Calculations on Os_Si in β-Si₃N₄ (spin-1/2 center with charge -1, near-Cs symmetry) with DD-PBE0 on HSE06 geometries yield a total spin-up minus spin-down population of the N atoms of 0.28 electrons, a total spin-up minus spin-down population of the Os atoms of 0.66 electrons and a total spin-up minus spin-down population of the Si atoms of 0.07 electrons. Calculations on the (P_Si–N_O) defect complex in tetragonal ZrSiO₄ in I4₁/amd (charge state -1, total spin 1/2, approximate point group C1) with r2SCAN on HSE06 geometries (remark: this charge is never the stable one) yield a total spin-up minus spin-down population of the N atoms of 0.00 electrons, a total spin-up minus spin-down population of the O atoms of 0.19 electrons, a total spin-up minus spin-down population of the P atoms of 0.01 electrons, a total spin-up minus spin-down population of the Si atoms of 0.02 electrons and a total spin-up minus spin-down population of the Zr atoms of 0.78 electrons. With DD-PBE0 on HSE06 geometries, we obtain for N on O's site next to N on O's site in monoclinic ZrO2 in P21/c (charge +1, spin 1/2, on the O site with 3 Zr at a mean 2.09 Å and the O site with 3 Zr at a mean 2.09 Å, about C1 symmetry) a total spin-up minus spin-down population of the N atoms of 0.82 electrons, a total spin-up minus spin-down population of the O atoms of 0.08 electrons and a total spin-up minus spin-down population of the Zr atoms of 0.10 electrons. Calculations on N on O's site next to N on O's site in cubic Y2O3 in Ia-3 (charge +2, spin 1, about C2 symmetry) with DD-PBE0 on HSE06 geometries yield a total spin-up minus spin-down population of the N atoms of 1.72 electrons, a total spin-up minus spin-down population of the O atoms of 0.09 electrons and a total spin-up minus spin-down population of the Y atoms of 0.18 electrons. With PBEsol on HSE06 geometries, we obtain for the (P_Si–P_Si) defect complex in sinoite (Si₂N₂O) (charge state +1, total spin 1/2, approximate point group C1) (remark: this charge is never the stable one) a total spin-up minus spin-down population of the N atoms of 0.31 electrons, a total spin-up minus spin-down population of the O atoms of 0.20 electrons, a total spin-up minus spin-down population of the P atoms of 0.45 electrons and a total spin-up minus spin-down population of the Si atoms of 0.04 electrons.